First-principles data

| Formula | Symmetry | Case | Functional | Result |
|---|---|---|---|---|
| Au₂SbTe | #187 | - | LDA (VWN) | N(E) within ~0.2 eV of EF 0.462 states/eV per atom |
| ScInBiO₂ | #107 | +2.4% (001) biaxial strain, out-of-plane dimension fixed | r2SCAN | N(E) within ~0.2 eV of EF 0.209 states/eV per atom; strain-induced change in total energy 13.24 meV atom⁻¹; average in-plane stress (tensile positive) 4.497 GPa |
| Nb₂Ta | #12 | +1.5% [100] uniaxial strain, lateral dimensions fixed | r2SCAN+SOC | N(E) within ~0.2 eV of EF 1.415 states/eV per atom; mean Fermi speed 4.604 10⁵ m/s; strain-induced change in total energy 3.106 meV atom⁻¹; uniaxial stress σ (positive in tension) 3.553 GPa |
| orthorhombic OsB₂ | - | +2% (001) biaxial strain, out-of-plane dimension fixed | TPSS | N(E) within ~0.2 eV of EF 0.206 states/eV per atom; strain-induced change in total energy 16.05 meV atom⁻¹; average in-plane stress (tensile positive) 13.60 GPa |
| Mg₂Pd₂Ga | #71 | - | optB88-vdW | N(E) within ~0.2 eV of EF 0.359 states/eV per atom |
| Ba₂RuZnN | #123 | - | LDA | N(E) within ~0.2 eV of EF 0.518 states/eV per atom |
| Ir₂CdAl | #123 | constrained to the Ir₂ZnAl lattice | WC | N(E) within ~0.2 eV of EF 0.278 states/eV per atom |
| Sc₄Co | #87 | (100) in-plane biaxial strain of +0.5% | MS0 | N(E) within ~0.2 eV of EF 1.101 states/eV per atom |